Task: estimate the DFT-LDA result for O<sub>6</sub>SnSr<sub>2</sub>Zr in P4/mmm (at the lattice parameters of Ba<sub>2</sub>ZrSnO<sub>6</sub>).
Answer: calculated band gap 3.37 eV

Task: estimate the GW (G₀W₀@PBE) result for SrMg2P2 in P-3m1 (on the lattice of SrMg2As2).
Answer: calculated band gap 2.36 eV